First-principles data

* Ca4FeN4 (Ibca): r2SCAN meta-GGA net magnetic moment 0.0 μB per atom